First-principles data

Within binary-encounter-Bethe (BEB) theory on G0W0 levels//ωB97X-D3(BJ), gaseous RhBr (name: rhodium monobromide) (remark: not checked against measurements) is found to have a peak electron-impact TICS of 11.5 Å² and an E(σ_max) for electron-impact ionization of 66 eV.

Within PBEsol on HSE06 geometries, Cd_Sn in rutile tin(IV) oxide in #136 (charge 0, S = 1, approximately D2h symmetry) (remark: such values missed their lab check; not corrected for spin contamination; values under 150 MHz may be the supercell's) is found to have a spin-spin contribution to the zero-field splitting D of -661 MHz and a spin-spin ZFS parameter abs(E_SS) of 28 MHz.

Be on C's site next to Be on C's site in C in Fd-3m (charge +1, spin 1/2, about Cs symmetry, nucleus: Be with 3 C at 1.80 to 1.86 Å and 1 Be at 1.84 Å, part of the defect, 1.8 Å from the atom with the most spin) was studied in r2SCAN on HSE06 geometries, where its ⁹Be isotropic hyperfine interaction constant a equals 9.32 MHz, its dipolar hyperfine coupling constant T of ⁹Be (A∥ = a_iso + 2T) equals -1.72 MHz, its C_Q(⁹Be) equals 0.30 MHz and its spin density integrated over the atom's Voronoi cell equals 0.059 electrons.

Within RPBE//rev-vdW-DF2, Ru(dmbd)(CO)2 adsorbed on Al/Ru-terminated RuAl(110) (dmbd: 2,3-dimethylbutadiene) (remark: the same calculation in rev-vdW-DF2 missed its lab check) is found to have a reaction energy to form it from solid ruthenium and gaseous CH₄, H₂O and H₂ of 9.31 eV.